CuAlSe2 (copper aluminum diselenide) in R3m by r2SCAN => density of states N(E) averaged over approximately EF ± 0.2 eV 0.062 states/eV per atom
LaRhGa3 in I4mm by HSE06 (remark: doubtful: it includes the strain energy of another functional's geometry) => formation energy from the elements -0.83 eV/atom